Computed values

Calculations on the etch step F(g) → F (on the site's own Si), with none of the surface's bonds parted (the first reaction of F• near the Si-Si back bond of (*Si)3SiCl) on Si(111), with one Cl on each top Si atom (1.15 nm² cell) with r²SCAN+rVV10 (remark: its electronic state is in doubt) yield a bond distance of the new Si–F bond in the final state of 1.65 Å.